HSE06 on r2SCAN geometries predicts that a Ga atom (bonded to 5 O; 3.24 Å from the defect) at an O vacancy (charge 0; the missing O was bonded to 2 Ga and 1 Zn; nearest metals Ga at 2.3 Å, Zn at 2.7 Å, Ga at 3.1 Å, Ga at 3.2 Å and Zn at 3.5 Å) in amorphous InGaZnO4 (remark: such values missed their lab check; a learned potential made the glass; includes a lasting rearrangement of the glass; the sign means little, as η is near 1) has a NQCC C_Q for Ga-71 of 11.4 MHz.

rev-vdW-DF2 predicts that the band of the antisymmetric Si-O stretch of O bonded to two Si (the 2nd highest in wavenumber of 3 such; one mode per cell) on trimethylsilylated amorphous SiO₂ (2.1 OSiMe3 nm⁻², 2.1 OH nm⁻²) (cell covering 1.5 square nanometres) (remark: not checked against measurements; one small patch, and a learned potential made the glass) has a per-cell infrared absorption intensity for light polarized normal to the surface of 200 km/mol.

r2SCAN+rVV10 gives NaCl-type MgO with 2 Be substituted for Mg per 16 formula units (one quasi-random cell, (001) film clamped to the lattice of VN, space group P1, pseudocubic axes a ≤ b) (remark: not checked against measurements; includes local shifts around the defects) a mean polar off-centring of magnesium along the a axis of 0.021 angstrom, a mean Mg polar displacement along the b axis of 0.007 angstrom, an average Mg polar off-centering along c of 0.032 angstrom and a point-charge polarization with formal ionic charges of 19.2 μC/cm2.

r2SCAN+rVV10 predicts that a vacuum-separated HfO₂ (111) slab containing 5 cation planes and constructed from the non-centrosymmetric orthorhombic structure (space group Pca2_1) (polar axis ∥ c, 1 (3 O → 2 N)/45 Å² per face) (remark: not checked against measurements) has a percentage change from bulk in the separation of cation layers 1 and 2 (labelled from the positively polarised face) of -1.3 %, a percentage change from bulk in the separation of cation layers 2 and 3 (labelled from the positively polarised face) of -0.4 %, a percentage change from bulk in the separation of cation layers 3 and 4 (labelled from the positively polarised face) of 1.2 % and a percentage change from bulk in the separation of cation layers 4 and 5 (labelled from the positively polarised face) of -2.4 %.